DFT results

According to HSE06 on r2SCAN geometries, an O atom (bonded to 1 In and 2 Ga; 3.73 Å from the defect) at interstitial H (charge +1; as a hydroxyl; nearest metals Zn at 2.4 Å, Zn at 2.5 Å, In at 2.6 Å, In at 2.8 Å and Ga at 3.3 Å) in amorphous InGaZnO4 (cooled at 3 K/ps) (remark: such values missed their lab check; a learned potential made the glass) has an electric quadrupole coupling constant C_Q of the O-17 nucleus of 6.25 MHz.